Calculated properties

r2SCAN+U gives V₆O₇F₅ (P1) a T_Curie of 257 K, a molecular-field ordering temperature of 399 K, a Curie–Weiss θ of 328 K, an energy width of the spin-wave spectrum of 305 meV, a spin-wave stiffness of 156 meV Å² and an A_exch of 3.6 pJ/m.
r2SCAN gives MgZrAuZn (F-43m) a 4d orbital population per Zr atom (occupied states) of 3.7, a Zr 4d-band center vs. EF (occupied states) of -2.54 eV, a 5d orbital population per Au atom (occupied states) of 9.6, an Au 5d-band center vs. EF (occupied states) of -5.60 eV, a 3d orbital population per Zn atom (occupied states) of 10 and a Zn 3d-band center vs. EF (occupied states) of -7.79 eV.
r2SCAN gives CaVAsO₆ (P-31c) an EFG Vzz (Ca) of -1.41 ×10²¹ V/m², a calcium electric field gradient (EFG) asymmetry parameter of 0.00, an abs(CQ) for Ca of 1.39 MHz, a highest ν_NQR(Ca) of 0.298 MHz, an EFG Vzz (V) of 1.57 ×10²¹ V/m² and a vanadium electric field gradient (EFG) asymmetry parameter of 0.00.
r2SCAN gives Sr₂YHfO₆ (P2₁/c) a shear modulus G of 59.6 GPa, a Young's modulus of 155 GPa, a ν of 0.30, a mass per unit volume of 6.09 g/cm^3, a bulk modulus under hydrostatic loading of 129 GPa and a Ranganathan–Ostoja-Starzewski anisotropy index of 0.09.